[PBE0-D3(BJ)] gaseous Bi(NMe2) (remark: a ground state's spin is unsure): energy of the broken-symmetry singlet relative to the triplet = 15.1 kJ/mol
[r2SCAN-D4//PBE0-D3(BJ)] gaseous TiF2: energy of the broken-symmetry singlet relative to the triplet = 38.0 kJ/mol